ZrTiNi2Si2 [P-4m2] by N12 → formation energy per atom -0.83 eV per atom
Ni₄In₃Sn₂Sb [#156] by OFR2 → formation energy per atom -0.19 eV per atom
LiLuNiSn [#216] by HSE06 (remark: doubtful: it includes the strain energy of another functional's geometry) → formation energy per atom -0.65 eV per atom
In₄AsP₃S₈Se₈ [#5] by PET-OMat-S (machine-learned potential) → formation energy per atom -0.29 eV per atom
BaSrAu₃Pb₄As [#25] by PBEsol → formation energy per atom -0.39 eV per atom
Ta7Rh6 [R-3m] by OFR2 (remark: doubtful: it includes the strain energy of another functional's geometry) → formation energy per atom -0.42 eV per atom
CO₂ [#9] by TPSS → formation energy per atom -0.76 eV per atom
HfSnPtSe₆ [#156] by r²SCAN+D3(BJ) → formation energy per atom -0.81 eV per atom